BaSrYTaO6 (I-4) | hybrid DFT (HSE06) | mean atomic volume: 14.5 A^3/atom
Ag7Cu3 (C2/m), at 12 GPa | DFT (PBEsol) | mean atomic volume: 14.0 A^3/atom
TbOF (R-3m) | DFT (PBEsol) | mean atomic volume: 13.3 A^3/atom
Sc4TiCd5 (P4/mmm), -0.5% biaxial strain in the (110) plane | DFT (PBEsol) | mean atomic volume: 20.4 A^3/atom